First-principles data

1. GaInS₂ (#140), at T = 300 K: DFT (r2SCAN) lattice thermal conductivity (a) 0.87 W/(m K), lattice thermal conductivity (b) 0.87 W/(m K), lattice thermal conductivity (c) 4.9 W/(m K)
2. Al₂CNOSc (#166), at T = 600 K: DFT (r2SCAN) lattice thermal conductivity 13 W/(m K), isotopically pure lattice thermal conductivity 13 W/(m K), lattice thermal conductivity in 100 nm grains 8.7 W/(m K), lattice thermal diffusivity 3.9 mm²/s, isochoric heat capacity 3.34 MJ/(m³ K), heat capacity weighted anharmonic linewidth percent of frequency 2.1